Calculated properties

Compound; Space group; System; Method; Remark; Formation energy [eV]
zinc blende GaN; -; neutral vacancy on the N sublattice, 32-atom cell, Ga-rich; PET-OMat-S (machine-learned potential); -; 1.66
Pd₆AlBBi; #174; neutral vacancy on the Pd sublattice (10-fold site), 27-atom cell, from the pure elements; MACE-MPA-0 (machine-learned potential); -; 1.21
WMoSi4; C2/m; neutral Mo-on-W antisite, 36-atom cell, from the pure elements; PBEsol; -; -0.47
ZrN; #194; neutral vacancy on the Zr sublattice, 36-atom cell, Zr-rich; PBE; -; 4.05
Ge₁₁Si; #156; neutral vacancy on the Ge sublattice (site 6 of 11), 48-atom cell, Si-rich; PBE; -; 2.88
AgGaSn₂O₆; #146; neutral antisite Ga on the Ag sublattice, 40-atom cell, from the pure elements; PBEsol; doubtful: it includes the strain energy of another functional's geometry; -1.96
Ta₂Nb₃P₅; #187; neutral vacancy on the P sublattice (site 3 of 3), 30-atom cell, from the pure elements; r2SCAN+rVV10; doubtful: it includes the strain energy of another functional's geometry; 3.85
Zn₂STe; #160; neutral antisite Zn on the Te sublattice, 28-atom cell, from the pure elements; r²SCAN; -; 3.02
kochkarite (PbBi₄Te₇); -; neutral antisite Bi on the Te sublattice (site 3 of 4), 36-atom cell, from the pure elements; PBE+D3(BJ); -; 0.91
MgZnO₂; #156; neutral vacancy on the Zn sublattice (site 3 of 3), 48-atom cell, from the pure elements; r2SCAN+rVV10; doubtful: it includes the strain energy of another functional's geometry; 5.54
In₂GeSiO₇; #8; neutral vacancy on the O sublattice (site 5 of 5), 33-atom cell, from the pure elements; PBEsol; -; 3.60
GaAlSb₂; #160; neutral antisite Al on the Ga sublattice, 28-atom cell, from the pure elements; rev-vdW-DF2; doubtful: it includes the strain energy of another functional's geometry; -0.18
BiSbTe2; P3m1; neutral Te-on-Sb antisite (site 3 of 3), 36-atom cell, from the pure elements; PET-MAD-S 1.6 (machine-learned potential); doubtful: it relaxed to a cell whose proportions differ from the given one's by over 8%; -0.14
B₂NP; #160; neutral vacancy on the B sublattice (next to 3 N and 1 P), 28-atom cell, from the pure elements; WC; doubtful: it includes the strain energy of another functional's geometry; 1.03
cubic SrTiO₃; -; neutral H interstitial, 40-atom cell, from the pure elements; SevenNet-l3i5+D3(BJ) (machine-learned potential); -; 3.10
Ti2MoAl; Fm-3m; neutral Ti vacancy, 32-atom cell, from the pure elements; PET-OMAD-S (machine-learned potential); -; 2.91
ZnTe; -; neutral H interstitial, 32-atom cell, Te-rich; PET-OMat-S (machine-learned potential); -; 1.62
Pb3SSe2; Immm; neutral Se vacancy, 30-atom cell, from the pure elements; PBE; -; 2.17
R-phase BiFeO₃; -; neutral vacancy on the Bi sublattice, 30-atom cell, from the pure elements; LDA; doubtful: it includes the strain energy of another functional's geometry; 4.21
In₅PAs₃Sb; #8; neutral vacancy on the In sublattice (site 4 of 5), 30-atom cell, from the pure elements; r²SCAN; doubtful; 3.34
ZnAl; R-3m; neutral Al-on-Zn antisite, 50-atom cell, Zn-rich; optB86b-vdW; doubtful: it includes the strain energy of another functional's geometry; -0.03
A15 Nb3Pt; Pm-3n; neutral H interstitial, 32-atom cell, Pt-rich; PBEsol; -; -0.03
MoAlB MAB phase; -; neutral vacancy on the Mo sublattice, 30-atom cell, from the pure elements; LDA; doubtful: it includes the strain energy of another functional's geometry; 3.11
β-Si₃N₄; #176; neutral vacancy on the Si sublattice, 42-atom cell, N-rich; PET-OMat-S (machine-learned potential); -; 8.55
Zr₄WC₅; #166; neutral Zr interstitial, 30-atom cell, from the pure elements; MACE-MPA-0 (machine-learned potential); -; 5.30
AsPTe₃; -; neutral vacancy on the Te sublattice (next to 3 P) in a sheet, 30-atom cell, from the pure elements; LDA; -; 1.80
InAlB₂P₄; #160; neutral vacancy on the Al sublattice, 32-atom cell, from the pure elements; PET-OMat-S (machine-learned potential); -; 2.55
LaNbO4; I41/a; neutral Ar interstitial, 24-atom cell, from the pure elements; PBEsol; -; 4.66
CdCl₂; #166; neutral vacancy on the Cd sublattice, 48-atom cell, Cd-rich; r2SCAN+D3(BJ); -; 6.46
D022 TaAl₃; -; neutral antisite Ta on the Al sublattice (site 2 of 2), 36-atom cell, Ta-rich; PBE; -; 1.10
vacancy-ordered double perovskite Rb₂PtCl₆; #225; neutral vacancy on the Rb sublattice, 36-atom cell, from the pure elements; SevenNet-0 (machine-learned potential); -; 4.15
AlGaF₆; #123; neutral vacancy on the Al sublattice, 32-atom cell, from the pure elements; MACE-MPA-0 (machine-learned potential); -; 17.45